Crystal & Space group & System & Theory & Calculated bandgap energy [eV] \\
\hline
HfZrSnSe6 & P3m1 & -1% biaxial strain in the (0001) plane & PBE0@PBE & 1.59 \\